Simulation summary

* yttrium zirconium nitride (YZr5N6) (No. 12), (010)-oriented surface, 4.9 Å thin film: DFT (PBEsol) DOS within ~0.2 eV of E_F 0.588 states/eV per atom